Q: What does HSE give for antifluorite Li2Se (111) (space group Fm-3m) (17.2 Å slab)?
A: The calculated min. direct gap is 4.032 eV.

Task: estimate the MACE-MPA-0+D3(BJ) (machine-learned potential) result for a neutral missing zinc atom (VZn) (site 2 of 2) in Zn3MgTe4 (space group I-42m) (32-atom simulation cell, with respect to the elemental phases).
Answer: E_f 1.84 eV

Task: estimate the GGA-PBE result for antifluorite SnMg2 (111) (7.9 Å slab).
Answer: ionisation energy 3.54 eV

Q: What does GLLB-SC give for an atomically thin sheet of MoWTeSe3?
A: The calculated bandgap is 2.07 eV.

Task: estimate the r2SCAN+rVV10 result for chromium on the molybdenum site (Cr_{Mo}) (site 3 of 3) in VMo3S7Se (space group P3m1) (dopant: Cr, 16.7%).
Answer: density of states N(E) averaged over approximately EF ± 0.4 eV 0.145 states/eV per atom, spin polarization P close to the Fermi level -34.74 %, total spin moment per cell 1.919 μB and largest on-site spin moment 0.998 μB

Task: estimate the PET-MAD-S 1.6 (machine-learned potential) result for Ba4HF3Cl4 (space group I-42m).
Answer: average volume per atom 23.4 Å³ per atom

Q: What does GGA-PBE give for neutral interstitial fluorine (F_{i}) in V2CoO6 (space group C2/m) (27-atom simulation cell, with respect to the elemental phases) (remark: doubtful: it includes the strain energy of another functional's geometry)?
A: The E_f is -1.37 eV.

Task: estimate the GGA-PBEsol result for HgTe (110) (space group F-43m) (9.2 Å slab).
Answer: specific surface energy 0.18 J/m^2

Task: estimate the HSE06@PBE result for iodine on the bromine site (IBr) in Na6O2BrCl (space group Fm-3m) (1 out of 4).
Answer: calculated largest spacing between adjacent energy levels near the Fermi level 3.694 eV and calculated energy gap between occupied and unoccupied states 3.694 eV

Task: estimate the rSCAN result for a neutral gallium-on-arsenic antisite (GaAs) in CuPt-ordered Ga2PAs (28-atom simulation cell, with respect to the elemental phases) (remark: doubtful: it includes the strain energy of another functional's geometry).
Answer: E_f 2.52 eV

Task: estimate the PBE+D3(BJ) result for an atomically thin sheet of PtPBr (space group P3m1) (1L).
Answer: cleaving energy 0.39 J/m^2

Q: What does DFT-LDA give for an atomically thin sheet of Sn2MgGeO4 (space group Pm) (1L) (remark: doubtful)?
A: The ionisation energy is 4.82 eV.

Q: What does SevenNet-0 (machine-learned potential) give for CdRh2Ge3 (space group Fmm2)?
A: The average volume per atom is 17.0 Å³ per atom.

Task: estimate the GGA-PBEsol result for a neutral Te vacancy (site 4 of 4) in WMo3Te8 (space group P-6m2) (36-atom cell, from the pure elements) (remark: doubtful: it includes the strain energy of another functional's geometry).
Answer: E_f 2.77 eV

Q: What does GGA-PBEsol give for Fe2CoNi2 (space group I4/mmm)?
A: The ΔHf is 0.00 eV atom⁻¹.

Q: What does r²SCAN give for ZrHfN2 (11-20) (space group P-6m2) (9.4 Å slab)?
A: The density of states N(E) averaged over approximately EF ± 0.2 eV is 0.413 states/eV per atom.

Task: estimate the GGA-PBEsol result for the (010) surface of PtNiGeSi (space group Pmc21) (17.6 Å film).
Answer: density of states N(E) averaged over approximately EF ± 0.2 eV 0.435 states/eV per atom

Q: What does DFT-LDA give for an atomically thin sheet of Sn2TiS6 (space group C2/m) (2-layer slab)?
A: The ionisation energy is 6.49 eV.

Task: estimate the HSE06@PBE result for alpha-cristobalite GeO2 (001) (9.1 Å slab).
Answer: ionisation energy 9.53 eV

Task: estimate the optB88-vdW result for a sheet of WMoO6 (space group Amm2) (1 layer) (remark: doubtful).
Answer: workfunction 8.30 eV

Task: estimate the GGA-PBEsol result for ZnMn (110) (space group Pm-3m) (8.3 Å slab).
Answer: workfunction 4.76 eV

Q: What does HSE06@PBE give for an atomically thin sheet of ZrPbBr6 (space group P312) (3-layer slab)?
A: The electron affinity (EA) is 3.54 eV.

Task: estimate the GGA-PBEsol result for a neutral O vacancy (next to 3 Sn) in CdGa2SnO6 (space group P-3m1) (30-atom cell).
Answer: mean radial displacement of the defect's first coordination shell (positive outward) 0.133 Å and largest atomic shift in the host crystal 0.656 Å

Task: estimate the RPBE result for Au2NaK (110) (space group P4/mmm) (5.3 Å slab).
Answer: calculated min. direct gap 0.357 eV

Q: What does revPBE give for Ga3AlP3As (space group R3m)?
A: The calculated largest spacing between adjacent energy levels near the Fermi level is 1.390 eV and the calculated energy gap between occupied and unoccupied states is 1.390 eV.

Task: estimate the GGA-PBEsol result for hP12-WB2 (space group P63/mmc).
Answer: density of states N(E) averaged over approximately EF ± 0.4 eV 0.270 states/eV per atom

Task: estimate the SevenNet-l3i5+D3(BJ) (machine-learned potential) result for a neutral S vacancy (site 2 of 2) in In3GaSe2S2 (space group R3m) (32-atom cell, from the pure elements).
Answer: E_f 2.00 eV

Task: estimate the GGA-PBE result for TaAsP (100) (space group C2/m) (12.0 Å slab).
Answer: calculated bandgap 0.00 eV

Task: estimate the GGA-PBE result for AlInSb2 (space group P-4m2).
Answer: highest Γ-point phonon frequency of the simulation cell 302.7 cm^-1

Q: What does PBE+D3(BJ) give for an atomically thin sheet of TiZrHf2S8 (space group C2/m) (2-layer slab)?
A: The electron band mass is 0.52 mₑ.

Task: estimate the GGA-PBEsol result for LiNaH4N2 (space group Fdd2).
Answer: cell parameter a 7.352 Å, b-axis lattice constant 8.436 Å, lattice parameter c 9.330 Å, density 1.423 g cm⁻³, average nearest-neighbour interatomic distance 1.336 Å and average bond length from Na to its 15 closest atoms 2.649 Å

Task: estimate the GGA-PBEsol result for neutral interstitial carbon (C_{i}) in Al10CuTa (space group P-1) (36 atoms per supercell).
Answer: density of states N(E) averaged over approximately EF ± 0.4 eV 0.405 states/eV per atom